{"formula": "magnesium silicide", "sg": "Fm-3m, No. 225", "xc": "HSE", "lowest optical phonon at the zone centre (negative if imaginary) [cm⁻¹]": 263.8}
{"formula": "VRhGa", "sg": "I4mm, No. 107", "xc": "MACE-MPA-0 (machine-learned potential)", "lowest optical phonon at the zone centre (negative if imaginary) [cm⁻¹]": 128.8}
{"formula": "TaW₇", "sg": "P4/mmm, No. 123", "xc": "MACE-MPA-0 (machine-learned potential)", "lowest optical phonon at the zone centre (negative if imaginary) [cm⁻¹]": 126.3}
{"formula": "BaSrO4", "sg": "Cmmm", "case": "+1% biaxial strain in the (100) plane", "xc": "r²SCAN+D4", "lowest optical phonon at the zone centre (negative if imaginary) [cm⁻¹]": -86.20, "mean electronic relative permittivity": 3.223, "long-wavelength refractive index (mean over directions)": 1.795}